We ran r2SCAN meta-GGA on ZrAuAl [Pnma] and found that its weighted surface energy of the Wulff shape is 1.69 J/m², its area fraction of the dominant facet family in the Wulff shape is 29 %, its flatness of the Wulff construction is 1.093, its equilibrium crystal shape (ECS) elongation is 1.03, its Wadell sphericity of the Wulff polyhedron is 0.96 and its formation energy E<sub>f</sub> of 5 nm NPs is -0.446 eV/atom.
We ran DFT (PBEsol) on Fe<sub>5</sub>Si<sub>2</sub>B [I4/mcm] and found that its weighted surface energy of the Wulff shape is 2.507 J/m², its area fraction of the dominant facet family in the Wulff shape is 33 %, its flatness of the Wulff construction is 1.17, its equilibrium crystal shape (ECS) elongation is 1, its Wadell sphericity of the Wulff polyhedron is 0.97 and its formation energy E<sub>f</sub> of 5 nm NPs is -0.213 eV/atom.
When HgGaSbTe [Pmm2] is calculated with r2SCAN+rVV10, the weighted surface energy of the Wulff shape is 0.39 J/m², the area fraction of the dominant facet family in the Wulff shape is 56 %, the flatness of the Wulff construction is 1.01, the equilibrium crystal shape (ECS) elongation is 1.12, the Wadell sphericity of the Wulff polyhedron is 0.93 and the formation energy E<sub>f</sub> of 5 nm NPs is -0.043 eV/atom.
We ran DFT (PBEsol) on NaGaP [C2/m] and found that its weighted surface energy of the Wulff shape is 0.38 J/m², its area fraction of the dominant facet family in the Wulff shape is 40 %, its flatness of the Wulff construction is 1.714, its equilibrium crystal shape (ECS) elongation is 1.25, its Wadell sphericity of the Wulff polyhedron is 0.80 and its formation energy E<sub>f</sub> of 5 nm NPs is -0.313 eV/atom.
We ran r2SCAN meta-GGA on La<sub>3</sub>YO<sub>6</sub> [Ia-3] and found that its weighted surface energy of the Wulff shape is 0.78 J/m², its flatness of the Wulff construction is 1, its equilibrium crystal shape (ECS) elongation is 1, its Wadell sphericity of the Wulff polyhedron is 0.85 and its formation energy E<sub>f</sub> of 5 nm NPs is -3.585 eV/atom.
We ran r2SCAN+rVV10 on BiTe [P-3m1] and found that its weighted surface energy of the Wulff shape is 0.30 J/m², its area fraction of the dominant facet family in the Wulff shape is 57 %, its flatness of the Wulff construction is 2.88, its equilibrium crystal shape (ECS) elongation is 1, its Wadell sphericity of the Wulff polyhedron is 0.76 and its formation energy E<sub>f</sub> of 5 nm NPs is -0.123 eV/atom.
When Mo<sub>3</sub>Rh<sub>4</sub> [P2<sub>1</sub>/m] is calculated with r2SCAN meta-GGA, the weighted surface energy of the Wulff shape is 2.72 J/m², the flatness of the Wulff construction is 1.04, the equilibrium crystal shape (ECS) elongation is 1.01, the Wadell sphericity of the Wulff polyhedron is 0.95 and the formation energy E<sub>f</sub> of 5 nm NPs is 0.108 eV/atom.
When Mn<sub>3</sub>Co<sub>4</sub>Si [R-3m] is calculated with r2SCAN meta-GGA, the weighted surface energy of the Wulff shape is 2.448 J/m², the flatness of the Wulff construction is 1, the equilibrium crystal shape (ECS) elongation is 1.01, the Wadell sphericity of the Wulff polyhedron is 0.96 and the formation energy E<sub>f</sub> of 5 nm NPs is -0.089 eV/atom.
We ran r2SCAN+rVV10 on Ca<sub>3</sub>PdGe<sub>3</sub> [C2/m] and found that its weighted surface energy of the Wulff shape is 0.962 J/m², its area fraction of the dominant facet family in the Wulff shape is 30 %, its flatness of the Wulff construction is 1.14, its equilibrium crystal shape (ECS) elongation is 1.2, its Wadell sphericity of the Wulff polyhedron is 0.91 and its formation energy E<sub>f</sub> of 5 nm NPs is -0.629 eV/atom.
We ran DFT (PBEsol) on Cs2Cd3Te4 [Ibam] and found that its weighted surface energy of the Wulff shape is 0.22 J/m², its flatness of the Wulff construction is 1.4, its equilibrium crystal shape (ECS) elongation is 1.19, its Wadell sphericity of the Wulff polyhedron is 0.90 and its formation energy E<sub>f</sub> of 5 nm NPs is -0.621 eV/atom.
We ran r2SCAN meta-GGA on Nb<sub>2</sub>Si [I4/mcm] and found that its weighted surface energy of the Wulff shape is 2.547 J/m², its flatness of the Wulff construction is 1.12, its equilibrium crystal shape (ECS) elongation is 1, its Wadell sphericity of the Wulff polyhedron is 0.97 and its formation energy E<sub>f</sub> of 5 nm NPs is -0.311 eV/atom.
When Fe<sub>8</sub>Al<sub>3</sub> [R-3m] is calculated with r2SCAN meta-GGA, the weighted surface energy of the Wulff shape is 2.095 J/m², the flatness of the Wulff construction is 1.07, the equilibrium crystal shape (ECS) elongation is 1 and the formation energy E<sub>f</sub> of 5 nm NPs is 0.060 eV/atom.
We ran r2SCAN meta-GGA on Ta<sub>8</sub>Ir [R-3] and found that its weighted surface energy of the Wulff shape is 2.77 J/m², its flatness of the Wulff construction is 1, its equilibrium crystal shape (ECS) elongation is 1.02, its Wadell sphericity of the Wulff polyhedron is 0.95 and its formation energy E<sub>f</sub> of 5 nm NPs is 0.169 eV/atom.
We ran r2SCAN+rVV10 on BaLaCuSe<sub>3</sub> [Pnma] and found that its weighted surface energy of the Wulff shape is 0.66 J/m², its area fraction of the dominant facet family in the Wulff shape is 37 %, its flatness of the Wulff construction is 1.166, its equilibrium crystal shape (ECS) elongation is 1.05, its Wadell sphericity of the Wulff polyhedron is 0.92 and its formation energy E<sub>f</sub> of 5 nm NPs is -1.740 eV/atom.
We ran r2SCAN meta-GGA on Ni5SiB [Cc] and found that its weighted surface energy of the Wulff shape is 2.223 J/m², its area fraction of the dominant facet family in the Wulff shape is 12 %, its flatness of the Wulff construction is 1.02, its equilibrium crystal shape (ECS) elongation is 1.01, its Wadell sphericity of the Wulff polyhedron is 0.96 and its formation energy E<sub>f</sub> of 5 nm NPs is -0.130 eV/atom.
When Sc4HfN4 [I4/m] is calculated with r2SCAN meta-GGA, the weighted surface energy of the Wulff shape is 1.505 J/m², the area fraction of the dominant facet family in the Wulff shape is 63 %, the flatness of the Wulff construction is 1.08, the equilibrium crystal shape (ECS) elongation is 1, the Wadell sphericity of the Wulff polyhedron is 0.83 and the formation energy E<sub>f</sub> of 5 nm NPs is -1.722 eV/atom.
When Sc<sub>2</sub>ZrN<sub>3</sub> [C2/m] is calculated with r2SCAN meta-GGA, the weighted surface energy of the Wulff shape is 1.47 J/m², the flatness of the Wulff construction is 1, the equilibrium crystal shape (ECS) elongation is 1, the Wadell sphericity of the Wulff polyhedron is 0.81 and the formation energy E<sub>f</sub> of 5 nm NPs is -1.984 eV/atom.
When GeSi<sub>2</sub>O<sub>6</sub> [C2] is calculated with r2SCAN meta-GGA, the weighted surface energy of the Wulff shape is 0.97 J/m², the area fraction of the dominant facet family in the Wulff shape is 50 % and the flatness of the Wulff construction is 2.35.
We ran r2SCAN meta-GGA on CaPtGe [Pnma] (face: (1 0 1)) and found that its weighted surface energy of the Wulff shape is 0.91 J/m², its area fraction of the dominant facet family in the Wulff shape is 44.5 %, its flatness of the Wulff construction is 1.1, its equilibrium crystal shape (ECS) elongation is 1.2, its Wadell sphericity of the Wulff polyhedron is 0.91 and its formation energy E<sub>f</sub> of 5 nm NPs is -0.833 eV/atom.
We ran r2SCAN+rVV10 on K6OTe2 [Fm-3m] and found that its weighted surface energy of the Wulff shape is 0.23 J/m², its flatness of the Wulff construction is 1, its equilibrium crystal shape (ECS) elongation is 1 and its formation energy E<sub>f</sub> of 5 nm NPs is -1.151 eV/atom.
When Ga<sub>4</sub>TiO<sub>8</sub> [C2/m] (face: (1 1 3)) is calculated with r2SCAN meta-GGA, the weighted surface energy of the Wulff shape is 1.17 J/m², the area fraction of the dominant facet family in the Wulff shape is 35 %, the flatness of the Wulff construction is 1.401, the equilibrium crystal shape (ECS) elongation is 1.04, the Wadell sphericity of the Wulff polyhedron is 0.89 and the formation energy E<sub>f</sub> of 5 nm NPs is -2.257 eV/atom.
When Ni<sub>2</sub>HfSi [Pnma] is calculated with r2SCAN meta-GGA, the weighted surface energy of the Wulff shape is 2.26 J/m², the area fraction of the dominant facet family in the Wulff shape is 18.6 %, the flatness of the Wulff construction is 1.04, the equilibrium crystal shape (ECS) elongation is 1.01, the Wadell sphericity of the Wulff polyhedron is 0.96 and the formation energy E<sub>f</sub> of 5 nm NPs is -0.525 eV/atom.
We ran DFT (PBEsol) on ordered Ba<sub>1.5</sub>Ca<sub>0.5</sub>Zn [P4mm] and found that its weighted surface energy of the Wulff shape is 0.41 J/m², its area fraction of the dominant facet family in the Wulff shape is 35 %, its flatness of the Wulff construction is 1.436, its equilibrium crystal shape (ECS) elongation is 1, its Wadell sphericity of the Wulff polyhedron is 0.89 and its formation energy E<sub>f</sub> of 5 nm NPs is 0.016 eV/atom.
When Cu2ZrTe3 [C2/m] is calculated with DFT (PBEsol), the weighted surface energy of the Wulff shape is 0.336 J/m², the area fraction of the dominant facet family in the Wulff shape is 44 %, the flatness of the Wulff construction is 1.69, the equilibrium crystal shape (ECS) elongation is 1.5, the Wadell sphericity of the Wulff polyhedron is 0.80 and the formation energy E<sub>f</sub> of 5 nm NPs is -0.423 eV/atom.
We ran r2SCAN meta-GGA on ordered Ta<sub>0.5</sub>Nb<sub>0.5</sub>O<sub>2</sub> [C2/m] and found that its weighted surface energy of the Wulff shape is 1.11 J/m², its area fraction of the dominant facet family in the Wulff shape is 36 %, its flatness of the Wulff construction is 1.3, its equilibrium crystal shape (ECS) elongation is 1.3, its Wadell sphericity of the Wulff polyhedron is 0.87 and its formation energy E<sub>f</sub> of 5 nm NPs is -2.757 eV/atom.
We ran DFT (PBEsol) on cubic BaMoO<sub>3</sub> (remark: with most of the surface rearranged) and found that its weighted surface energy of the Wulff shape is 1.363 J/m², its area fraction of the dominant facet family in the Wulff shape is 54 %, its flatness of the Wulff construction is 1, its equilibrium crystal shape (ECS) elongation is 1, its Wadell sphericity of the Wulff polyhedron is 0.96 and its formation energy E<sub>f</sub> of 5 nm NPs is -2.378 eV/atom.
When Tl2Cu2SnS4 [Ibam] is calculated with DFT (PBEsol), the weighted surface energy of the Wulff shape is 0.224 J/m², the area fraction of the dominant facet family in the Wulff shape is 26 %, the flatness of the Wulff construction is 1.33, the equilibrium crystal shape (ECS) elongation is 1.09, the Wadell sphericity of the Wulff polyhedron is 0.92 and the formation energy E<sub>f</sub> of 5 nm NPs is -0.273 eV/atom.
We ran r2SCAN meta-GGA on Ba<sub>12</sub>V<sub>4</sub>O<sub>19</sub> [C2] and found that its weighted surface energy of the Wulff shape is 0.60 J/m², its area fraction of the dominant facet family in the Wulff shape is 30 %, its flatness of the Wulff construction is 1.025, its equilibrium crystal shape (ECS) elongation is 1.14, its Wadell sphericity of the Wulff polyhedron is 0.94 and its formation energy E<sub>f</sub> of 5 nm NPs is -2.788 eV/atom.
When Y<sub>2</sub>ZrN<sub>3</sub> [P-3m1] is calculated with DFT (PBEsol), the weighted surface energy of the Wulff shape is 1.279 J/m², the area fraction of the dominant facet family in the Wulff shape is 100 %, the flatness of the Wulff construction is 1, the equilibrium crystal shape (ECS) elongation is 1.01, the Wadell sphericity of the Wulff polyhedron is 0.81 and the formation energy E<sub>f</sub> of 5 nm NPs is -1.744 eV/atom.
When Sc<sub>5</sub>Hf<sub>5</sub>Ge<sub>6</sub> [Amm2] (face: (2 1 1)) is calculated with r2SCAN meta-GGA, the weighted surface energy of the Wulff shape is 1.70 J/m², the flatness of the Wulff construction is 1.07, the equilibrium crystal shape (ECS) elongation is 1.04, the Wadell sphericity of the Wulff polyhedron is 0.95, the formation energy E<sub>f</sub> of 5 nm NPs is -0.539 eV/atom and the {211} Wulff area fraction is 13 %.
When Sc4GeSe3 [R-3m] is calculated with r2SCAN+rVV10, the weighted surface energy of the Wulff shape is 0.776 J/m², the area fraction of the dominant facet family in the Wulff shape is 98 %, the flatness of the Wulff construction is 1, the equilibrium crystal shape (ECS) elongation is 1, the Wadell sphericity of the Wulff polyhedron is 0.81 and the formation energy E<sub>f</sub> of 5 nm NPs is -1.503 eV/atom.
We ran r2SCAN meta-GGA on Lu<sub>2</sub>ZrO<sub>5</sub> [P-1] (face: (-1 2 1)) and found that its weighted surface energy of the Wulff shape is 1.142 J/m², its area fraction of the dominant facet family in the Wulff shape is 30 %, its flatness of the Wulff construction is 1.13, its equilibrium crystal shape (ECS) elongation is 1.12, its Wadell sphericity of the Wulff polyhedron is 0.86 and its formation energy E<sub>f</sub> of 5 nm NPs is -3.687 eV/atom.